Calculated properties

Formula & Symmetry & Case & Theory & Remark & Result \\
\hline
ordered In0.5Al0.5Cl3 & - & Se substitutional on Cl (Se_Cl) in a sheet, 1/24 substitution & TM & - & calculated electronic gap between occupied and empty levels 1.137 eV \\
In4Ga2As3Sb3 & P3m1 & Pb substituting for In (site 4 of 4), 1 in 12 & DFT (r2SCAN) & - & calculated electronic gap between occupied and empty levels 0.000 eV \\
ReVW2S8 & #25 & neutral W-site vacancy (v_W) (site 2 of 2), 24-atom supercell & r²SCAN+D3(BJ) & - & calculated electronic gap between occupied and empty levels 0.000 eV \\
ordered Hf0.8Ti0.2S2 & #164 & neutral S-site vacancy (V_S) (site 2 of 5), 45-atom supercell & B3LYP & - & calculated electronic gap between occupied and empty levels 0.721 eV; total magnetic moment per cell 2 μ_B; maximum site-projected spin moment 0.544 μ_B \\
Cu2CdSnTe4 & I-42m & Au substituting for Cd, 1 in 4 & DFT (r2SCAN) & - & calculated electronic gap between occupied and empty levels 0.000 eV \\
Sb4Te2S & #166 & - & r²SCAN+D3(BJ) & - & calculated electronic gap between occupied and empty levels 0.000 eV \\
Nb2O5 & #12 & Co substitutional on Nb (Co_Nb), with 12.5% cobalt & DFT-PBEsol & - & calculated electronic gap between occupied and empty levels 0.498 eV \\
AlIn2N3 & #156 & neutral Al-site vacancy (V_Al) (site 2 of 2), 36-atom supercell & DFT (LDA) & doubtful: the moment doesn't fit the electron count, so bands are partly filled on this k-mesh & calculated electronic gap between occupied and empty levels 0.000 eV \\